Simulation summary

With PBEsol, we obtain for hexagonal In2Sr (space group P6_3/mmc, No. 194) a ρ(300 K) for 8 nm × 8 nm wire of 76.2 micro-ohm cm. Calculations on tetragonal Au2Nb3 (space group I4/mmm, No. 139) with PBEsol yield a ρ(300 K) for 8 nm × 8 nm wire of 34.2 micro-ohm cm. With PBEsol, we obtain for LuAlC (space group Cmcm) a ρ(300 K) for 8 nm × 8 nm wire of 36.0 micro-ohm cm. With PBEsol, we obtain for NaAu4Zn2 (space group I4/mmm) a ρ(300 K) for 8 nm × 8 nm wire of 21.3 micro-ohm cm. Calculations on D022 Al3Ti with PBEsol yield a ρ(300 K) for 8 nm × 8 nm wire of 27.4 micro-ohm cm. With PBEsol, we obtain for MgPt (space group P4/mmm) a ρ(300 K) for 8 nm × 8 nm wire of 11.2 micro-ohm cm. Calculations on rhombohedral Pd3LiNa2 (space group R-3m, No. 166) with PBEsol yield a ρ(300 K) for 8 nm × 8 nm wire of 11.9 micro-ohm cm. Calculations on rhombohedral TaLuC2 (space group R-3m, No. 166) with PBEsol yield a ρ(300 K) for 8 nm × 8 nm wire of 52.9 micro-ohm cm. With PBEsol, we obtain for hexagonal GaNi4La (space group P-6m2, No. 187) a ρ(300 K) for 8 nm × 8 nm wire of 22.9 micro-ohm cm. Calculations on rhombohedral ZrScP2 (space group R-3m, No. 166) with PBEsol yield a ρ(300 K) for 8 nm × 8 nm wire of 34.5 micro-ohm cm. With PBEsol, we obtain for CaNiH3 (space group Pm-3m) a ρ(300 K) for 8 nm × 8 nm wire of 5.7 micro-ohm cm. With PBEsol, we obtain for trigonal SrGe2 (space group P-3m1, No. 164) a ρ(300 K) for 8 nm × 8 nm wire of 96.2 micro-ohm cm. Calculations on hexagonal CuSrSi (space group P6_3/mmc, No. 194) with PBEsol yield a ρ(300 K) for 8 nm × 8 nm wire of 24.3 micro-ohm cm. Calculations on orthorhombic AgSr (space group Cmcm, No. 63) with PBEsol yield a ρ(300 K) for 8 nm × 8 nm wire of 16.8 micro-ohm cm. With PBEsol, we obtain for tetragonal ThLiSb2 (space group P4/nmm, No. 129) a ρ(300 K) for 8 nm × 8 nm wire of 40.0 micro-ohm cm. With PBEsol, we obtain for rhombohedral Ti2CN (space group R-3m, No. 166) a ρ(300 K) for 8 nm × 8 nm wire of 23.4 micro-ohm cm. With PBEsol, we obtain for tetragonal CdAu3 (space group I4/mmm, No. 139) a ρ(300 K) for 8 nm × 8 nm wire of 14.7 micro-ohm cm. With PBEsol, we obtain for trigonal IrLa2I (space group P-3m1, No. 164) a ρ(300 K) for 8 nm × 8 nm wire of 74.3 micro-ohm cm. Calculations on hexagonal InAu (space group P6_3/mmc, No. 194) with PBEsol yield a ρ(300 K) for 8 nm × 8 nm wire of 21.7 micro-ohm cm. Calculations on 1T-PdTe2 with PBEsol yield a ρ(300 K) for 8 nm × 8 nm wire of 33.3 micro-ohm cm. With PBEsol, we obtain for tetragonal Pd2LiH (space group I4/mmm, No. 139) a ρ(300 K) for 8 nm × 8 nm wire of 9.7 micro-ohm cm. With PBEsol, we obtain for tetragonal AlBe2CuB2 (space group P-4m2, No. 115) a ρ(300 K) for 8 nm × 8 nm wire of 17.4 micro-ohm cm. Calculations on tetragonal YLiSbAs (space group P4/nmm, No. 129) with PBEsol yield a ρ(300 K) for 8 nm × 8 nm wire of 50.8 micro-ohm cm. Calculations on Zr2CO (space group R-3m) with PBEsol yield a ρ(300 K) for 8 nm × 8 nm wire of 22.4 micro-ohm cm. With PBEsol, we obtain for hexagonal YLa (space group P6_3/mmc, No. 194) a ρ(300 K) for 8 nm × 8 nm wire of 84.0 micro-ohm cm. With PBEsol, we obtain for orthorhombic Ag3Pd2Sr (space group Cmmm, No. 65) a ρ(300 K) for 8 nm × 8 nm wire of 19.4 micro-ohm cm. Calculations on hexagonal Ni2Ac2Cl (space group P-6m2, No. 187) with PBEsol yield a ρ(300 K) for 8 nm × 8 nm wire of 60.7 micro-ohm cm. Calculations on tetragonal ZnBeNi2 (space group P4/mmm, No. 123) with PBEsol yield a ρ(300 K) for 8 nm × 8 nm wire of 10.7 micro-ohm cm. With PBEsol, we obtain for ScRhH3 (space group Cmcm) a ρ(300 K) for 8 nm × 8 nm wire of 6.0 micro-ohm cm. With PBEsol, we obtain for tetragonal PtNi2Zr (space group I4/mmm, No. 139) a ρ(300 K) for 8 nm × 8 nm wire of 32.3 micro-ohm cm. Calculations on tetragonal Au2Nb3Na (space group P4/mmm, No. 123) with PBEsol yield a ρ(300 K) for 8 nm × 8 nm wire of 37.6 micro-ohm cm. With PBEsol, we obtain for hexagonal TiP (space group P6_3/mmc, No. 194) a ρ(300 K) for 8 nm × 8 nm wire of 42.7 micro-ohm cm and a phonon-limited resistivity–density product at 300 K of 99.0 μΩ cm g/cm³.